Calculated properties

| compound | space group | system | theory | remark | result |
|---|---|---|---|---|---|
| a-In–Ga–Zn–O with cation ratio In:Ga:Zn = 1:1:2 | - | In atom (bonded to 6 O; 2.82 Å from the defect) at interstitial H (charge -1; as a hydroxyl; nearest metals Ga at 2.3 Å, Zn at 2.4 Å, Zn at 2.5 Å, Ga at 2.6 Å and In at 2.8 Å) | LAK on r2SCAN geometries | such values missed their lab check, which had only other elements; a learned potential made the glass; metals trap two of the electrons, and in HSE06 such forms are almost never as stable as charge +1; includes a lasting rearrangement of the glass; the sign means little, as η is near 1 | quadrupole coupling C_Q of ¹¹⁵In -177 MHz |
| Rh(111) with adsorbed Cr(CO)6 and no other surface species or termination layer | - | intact molecule, surface coverage 1.01 nm^-2 | rev-vdW-DF2 | the same calculation in r2SCAN+rVV10 missed its lab check; at best metastable, as a reacted form is lower in r2SCAN+rVV10 | adsorption energy (negative if bound) -0.36 eV |
| wurtzite gallium nitride | - | complex of a F interstitial defect and a F interstitial defect, charge -2, atom: N with 4 Ga at 1.87 to 2.05 Å, 2.5 Å from the defect | r²SCAN | - | Bader charge of N (ground state) -1.58 e; change in the Bader charge of N (from the perfect crystal) 0.03 e |
| an extra Y atom in amorphous SiO2 | - | charge +1, mean over cells | r²SCAN | a learned potential made the glass | Bader charge of Y (at the start of migration) 2.28 e; net spin moment (at the start of migration) 0 μB; distance from Y to its nearest atom (at the start of migration) 2.02 Å; strain energy of the glass (at the start of migration) 9.60 eV |
| H-covered AlN(0001) with a 2×2 N-adatom reconstruction | - | reaction Ga(CH3)3(g) + H* → Ga(CH3)2* + CH4(g) (exchange with a surface group; the molecule's C atom bonds to the surface group's H atom, and the rest of the molecule stays on the surface) at a surface N adatom, 1.00 nm² slab cell | RPBE//r2SCAN+rVV10 | not checked against measurements; a higher saddle may lie on the way | activation barrier (from the adsorbed state) 1.49 eV; transition-state energy (relative to the separated reactants) 1.45 eV; reverse barrier (from the adsorbed products) 1.85 eV |
| an adlayer of Al(CH3) on Al/Co-terminated CoAl(110) | - | 0.91 nm² cell | RPBE//rev-vdW-DF2 | not checked against measurements; at best metastable in rev-vdW-DF2; a forced packing, past saturation | mean formation energy per adsorbate (11.0 per nm², against Al(s), CH4(g) and H2(g)) 0.62 eV |
| transition state for C diffusion into Al/Ni-terminated NiAl(110) | - | C areal density 1.4 nm⁻², path endpoints: lowest-energy subsurface sites ≤ 2.15 Å and 2.15–4.3 Å deep | rev-vdW-DF2 | a whole plane shifted sideways, so it may depend on the slab's size | height of C above the clean surface's top atoms -2.56 Å; distance from C to the nearest Ni 1.87 Å; distance from C to the nearest Al 1.95 Å; Bader charge of C -1.89 e |
| CoSi2 (cobalt disilicide) | Fm-3m, no. 225 | Co-site S | r2SCAN + defect scattering theory | not checked against measurements | residual resistivity in the dilute limit 12.3 μΩ cm per at.% |
| clean W(110) | - | reaction Hf(OtBu)4 → C16H35HfO4* + H* (by C-H scission; Hf(OtBu)4 = tetrakis(tert-butoxo)hafnium) at a full inhibitor layer of bis(dimethylamino)dimethylsilane (bound by SiMe2(NMe2)2 → SiC4H12N* + C2H6N*; 1.3 per nm²), lateral cell area: 1.48 nm² | r2SCAN+rVV10 | the inhibitors move aside, over an unknown barrier | Bader charge of the reacting W atom at the transition state 0.09 e; Bader charge of the reacting C atom at the transition state -0.25 e; Bader charge of the reacting H atom at the transition state -0.17 e |
| fluorinated β-Ga2O3(010) with 11.6 F/nm² | - | ligand transfer F* + HI → I* + HF, which hands I to a top Ga atom (originally bonded to 3 F and 2 O), lateral cell area of 1.37 nm² | RPBE//r2SCAN+rVV10 | not checked against measurements; the surface is metastable, as it has a lower form | adsorption energy before reaction (negative if bound) -0.16 eV; reaction energy (from the separated reactants to the adsorbed products, before desorption) -0.46 eV; reaction energy (from the separated reactants to the separated products, in the surface's lowest form found) -0.49 eV |
| a bilayer of α-In2Se3 (fourfold side up) on α-In2Se3 (fourfold side down) sliding from AbBcA BaCcB to AbBcA CbAaC stacking | - | at +1% biaxial strain, sites lettered from the bottom, anions in capitals | r2SCAN+rVV10 | not checked against measurements | 2D elastic constant C11 of one layer 72.0 N/m; 2D elastic constant C12 of one layer 27.3 N/m |
| amorphous InGaZnO4 | - | Ga atom (bonded to 4 O; 2.70 Å from the defect) at an O vacancy (charge +2; the missing O was bonded to 1 In, 1 Ga and 1 Zn; nearest metals Zn at 2.3 Å, In at 2.6 Å, Ga at 2.7 Å, Zn at 3.2 Å and In at 3.4 Å) | r²SCAN | not checked against measurements; a learned potential made the glass; without the cell's charged background, about 0.2 eV higher per unit of positive charge; with the core hole its sign may differ | initial-state Ga 1s binding-energy shift (relative to its element's mean in the defect-free film) -0.38 eV; initial-state Ga 1s binding-energy shift (relative to the same atom without the defect) 0.06 eV |